{"formula": "(101) facet of SiO₂ (α-cristobalite) terminated by NH₂ at an areal density of 4.9 nm⁻²", "case": "band of the antisymmetric N-H stretch of weakly hydrogen-bonded NH2 bonded to Si (8 modes per cell), 1.6 nm² surface cell", "xc": "rev-vdW-DF2", "remark": "not checked against measurements; one of several forms of this termination", "infrared band strength per cell for out-of-plane polarisation [km/mol]": 37}
{"formula": "Si(111), with one CH3 on each top Si atom", "case": "band of the antisymmetric deformation of CH3 bonded to Si (18 modes per cell), 1.2 nm² cell", "xc": "PBEsol", "remark": "not checked against measurements; rough, from few k-points", "in-plane infrared intensity I_x + I_y per cell [km/mol]": 46}
{"formula": "NH₂/NH-terminated β-Si₃N₄(0001) (6.0 NH₂ nm⁻², 6.0 NH nm⁻²)", "case": "band of the rock of NH2 bonded to Si (4 modes per cell) at the reacting site before the step N-H* + SiMe3(NMe2) → N-SiMe2(NMe2)* + CH4, 1.5 nm² surface cell", "xc": "PBEsol", "remark": "not checked against measurements; rough, from few k-points", "in-plane infrared intensity I_x + I_y per cell [km/mol]": 390}
{"formula": "hydroxylated α-Al2O3(0001), with 15.3 bridging OH per nm²", "case": "band of the bend of OH bonded to two Al (the 3rd highest in wavenumber of 3 such; one mode per cell) at the reacting site before the step O-H* + Hf(MeCp)2Me(OMe) → O-Hf(MeCp)2(OMe)* + CH4, 1.4 nm² cell", "xc": "rev-vdW-DF2", "remark": "not checked against measurements; less sure, as it couples to atoms that were held", "infrared band strength per cell for out-of-plane polarisation [km/mol]": 2.4}